Simulation summary

At the DFT (r2SCAN) level, Hf3IrGa3 [Cmcm, no. 63] shows a total DOS at the Fermi energy calculated with SOC of 0.48 per eV per atom. At the r²SCAN shifted to the HSE06 gap level, LiAl2SbO6 [R3, no. 146] shows an ordinary refractive index at 589 nm of 1.83 and a RI at 589 nm (along c) of 1.80.